| Crystal | Symmetry | Functional | Remark | Alloy formation enthalpy from the Fm-3m parent compounds LiCl and LiH [meV per atom] |
|---|---|---|---|---|
| Li4HCl3 | #221 | PBE+D3(BJ) | doubtful: it includes the strain energy of another functional's geometry | 86.64 |